PbCl₂, nanosheet | DFT (PBE) | electron affinity (EA): 4.3 eV